First-principles data

Within r²SCAN+rVV10, AgCuI2 (space group I-42d) is found to have a rigidity modulus of 8 GPa and an elastic modulus (E) of 23 GPa. Within vdW-DF-cx, PbSbO2I (space group Cmcm) is found to have a V/N of 21.4 A^3/atom.